DFT results

| compound | case | functional | remark | result |
|---|---|---|---|---|
| C40 NbSi2(0001) / 7 atomic planes of N-terminated rock-salt TiN(111) / C40 NbSi2(0001) junction | lowest layer named first, shared in-plane supercell holding 3:7:3 surface cells, peak strain 3.3%, angle between close-packed rows across the lower interface 17°, across the upper 17° | LAK + Landauer transport | the same calculation in r2SCAN missed its lab check on sharp joins of pure metals; an idealized interface | resistance-area product 5.62 fΩ m²; mean electron reflection probability 66.0 %; specific Landauer conductance (per unit area) 0.1175 ×10¹⁵ S/m² |
| the Σ9 (114)[1-10] symmetric tilt grain boundary in bcc V | - | r²SCAN + Landauer transport | this method missed its lab check; may be that of a magnetically ordered state, which other functionals don't give; may not be converged; its magnetic state is unsure | resistance-area product 1.74 fΩ m²; specific Landauer conductance (per unit area) 0.3911 ×10¹⁵ S/m² |
| Σ3 (552)/(112)[1-10] asymmetric tilt grain boundary in fcc Rh | - | LAK + Landauer transport | the same calculation in r2SCAN missed its lab check | resistance-area product 0.169 fΩ m²; average probability that an electron coming from the (552) grain is reflected 27.6 %; average probability that an electron coming from the (112) grain is reflected 28.7 %; specific Landauer conductance (per unit area) 1.662 ×10¹⁵ S/m² |
| hcp Os bicrystal boundary of symmetric tilt type, GB plane (10-11), tilt axis [1-210] | - | LAK + Landauer transport | the same calculation in r2SCAN missed its lab check | resistance-area product 0.362 fΩ m²; mean electron reflection probability 31.9 %; specific Landauer conductance (per unit area) 0.8800 ×10¹⁵ S/m² |